Computed values

With transition-state theory on rev-vdW-DF2//r2SCAN+rVV10 (no better than guessing on published processes), we obtain for the initial uptake of RuO4 after the inhibitor ethanol (100 Pa; a full layer wherever it stays) on bare TiN(100) against amorphous SiO2 terminated by 4.1 OH per nm² (under 10 Pa of precursor) (remark: this method missed its lab check on sticking probabilities; first steps on ideal surfaces, not a film's selectivity; one patch of a glass that a learned potential made; the limits are for a further step that takes 1 s or no time; the slab has a lower form; this approach missed its lab check on selectivity; uptake on TiN(100) is rough) a lower bound of log10 of the TiN(100)-to-SiO2 uptake-rate ratio at 150 °C of 12.2, a lower bound of log10 of the TiN(100)-to-SiO2 uptake-rate ratio at 250 °C of 10.7, a lower bound of log10 of the TiN(100)-to-SiO2 uptake-rate ratio at 350 °C of 9.6, an upper limit of lg(R_TiN(100)/R_SiO2) at T = 150 °C of 24.7, an upper limit of lg(R_TiN(100)/R_SiO2) at T = 250 °C of 23.1 and an upper limit of lg(R_TiN(100)/R_SiO2) at T = 350 °C of 21.9.